At the DFT (r2SCAN) level, the (120) twin boundary in C54 TiSi<sub>2</sub> (a shortest, c longest) (remark: a lower structure may exist) shows a site-to-nucleus distance of the largest interstitial site of 2.17 Å.